Compound & System & Theory & Remark & Result \\
\hline
dissociation of adsorbed N2O into adsorbed N2 and O on Ir(111) with 1.9 preadsorbed Cp ligands per nm² & in-plane cell area 1.61 nm² & harmonic transition-state theory on optB88-vdW//rev-vdW-DF2 & the same calculation in rev-vdW-DF2 missed its lab check on clean surfaces' barriers; the layer rearranges into a lower form than its reference; the layer has a lower arrangement that the search missed; counts from the reactant's rearranged layer; the top may be too high, as its layer is in a higher form than the reactant's & log10 of the forward rate constant in s⁻¹ (200 °C) 12.2; log10 of the forward rate constant in s⁻¹ (300 °C) 12.4; log10 of the forward rate constant in s⁻¹ (400 °C) 12.5 \\
elementary step MoOF4* → MoOF3* + F* on NH-covered Mo(110) with 10.7 preadsorbed NH per nm² & in-plane cell area 1.12 nm² & harmonic transition-state theory on rev-vdW-DF2 & this method missed its lab check on clean surfaces' barriers; the barrier may be too high, as the path starts above the reactants' lowest state; the layer rearranges into a higher form than its reference, and a lower one may exist; may be too fast, as any rise to the separated fragments isn't counted & log10 of the forward rate constant in s⁻¹ (200 °C) 5.5; log10 of the forward rate constant in s⁻¹ (300 °C) 6.7; log10 of the forward rate constant in s⁻¹ (400 °C) 7.6; log10 of the reaction probability per collision from the gas (300 °C, if the layer doesn't block it) 0.0 \\
elementary step CH3CH(CH3)OH* → CH3C(CH3)OH* + H* on CO-covered Ru(0001) with 9.8 preadsorbed CO per nm² & in-plane cell area 1.02 nm² & harmonic transition-state theory on RPBE//rev-vdW-DF2 & the barrier may be too high, as the path starts above the reactants' lowest state; the barrier may be too low, as DFT didn't follow the whole path; may be too fast, as any rise to the separated fragments isn't counted; the reactant is unbound in this method, so this means little & log10 of the forward rate constant in s⁻¹ (200 °C) 0.1; log10 of the forward rate constant in s⁻¹ (300 °C) 2.3; log10 of the forward rate constant in s⁻¹ (400 °C) 3.8 \\
loss of one H atom from adsorbed BHF2 to the Rh(100) surface, leaving BF2* and H* & - & harmonic transition-state theory on r²SCAN+rVV10//rev-vdW-DF2 & the same calculation in rev-vdW-DF2 missed its lab check on barriers; no saddle was found on the path & log10 of the forward rate constant in s⁻¹ (200 °C) 13.0; log10 of the forward rate constant in s⁻¹ (300 °C) 13.1; log10 of the forward rate constant in s⁻¹ (400 °C) 13.1; log10 of the backward rate constant in s⁻¹ (300 °C, per site at unit coverages) 1.3; log10 of the reaction probability per collision from the gas (300 °C) -0.4 \\
reaction Al(CH3CH(CH2)CH3)(acac)* → Al(acac)* + CH3CH(CH2)CH3* on Al-terminated NiAl(100) & acac: acetylacetonate & harmonic transition-state theory on rev-vdW-DF2 & this method missed its lab check on barriers & log10 of the forward rate constant in s⁻¹ (200 °C) -2.0; log10 of the forward rate constant in s⁻¹ (300 °C) 0.6; log10 of the forward rate constant in s⁻¹ (400 °C) 2.4; log10 of the backward rate constant in s⁻¹ (300 °C, per site at unit coverages) 3.2 \\
Al(C2H5)2F(a) → Al(C2H5)F(a) + C2H5(a), RuAl(110), Al/Ru termination & - & harmonic transition-state theory on optB88-vdW//rev-vdW-DF2 & the same calculation in rev-vdW-DF2 missed its lab check on barriers & log10 of the forward rate constant in s⁻¹ (200 °C) 12.2; log10 of the forward rate constant in s⁻¹ (300 °C) 12.3; log10 of the forward rate constant in s⁻¹ (400 °C) 12.4; log10 of the backward rate constant in s⁻¹ (300 °C, per site at unit coverages) 10.7; log10 of the reaction probability per collision from the gas (300 °C) 0.0 \\
MoSi2(110) surface step PH3(a) → PH2(a) + H(a) (tetragonal phase, Mo/Si-terminated) & - & harmonic transition-state theory on r²SCAN+rVV10//rev-vdW-DF2 & the same calculation in rev-vdW-DF2 missed its lab check on barriers & log10 of the forward rate constant in s⁻¹ (200 °C) 3.6; log10 of the forward rate constant in s⁻¹ (300 °C) 5.1; log10 of the forward rate constant in s⁻¹ (400 °C) 6.1; log10 of the backward rate constant in s⁻¹ (300 °C, per site at unit coverages) 6.2; log10 of the reaction probability per collision from the gas (300 °C) 0.0 \\
reaction ZrF* → Zr* + F* on Al-terminated D023-ZrAl3(110) & - & harmonic transition-state theory on r²SCAN+rVV10//rev-vdW-DF2 & the same calculation in rev-vdW-DF2 missed its lab check on barriers & log10 of the forward rate constant in s⁻¹ (200 °C) -3.5; log10 of the forward rate constant in s⁻¹ (300 °C) -0.7; log10 of the forward rate constant in s⁻¹ (400 °C) 1.2; log10 of the backward rate constant in s⁻¹ (300 °C, per site at unit coverages) 5.8 \\
reaction SiHC(CH3)(NCH3)2* → Me-amd* + SiH* on Ni/Si-terminated NiSi(010) (axes b < a < c) & Me-amd: N,N'-dimethylacetamidinate & harmonic transition-state theory on r²SCAN+rVV10//rev-vdW-DF2 & the same calculation in rev-vdW-DF2 missed its lab check on barriers & log10 of the forward rate constant in s⁻¹ (200 °C) 9.1; log10 of the forward rate constant in s⁻¹ (300 °C) 9.8; log10 of the forward rate constant in s⁻¹ (400 °C) 10.3; log10 of the backward rate constant in s⁻¹ (300 °C, per site at unit coverages) -0.3 \\